O segregated at the fcc Cu Σ5 (310)[001] symmetric tilt GB, 1.24 solute atoms/nm²; DFT-r2SCAN (remark: this method missed its lab check); minimum segregation energy over all sites, relative to the most stable bulk Cu site (negative if bound): -1.06 eV